| Formula | Symmetry | Theory | Calculated band gap E_g [eV] |
|---|---|---|---|
| Pb2XeI2F2 | I4/mmm | HSE | 3.1 |
| YLiO2 | R-3m | HSE | 6.1 |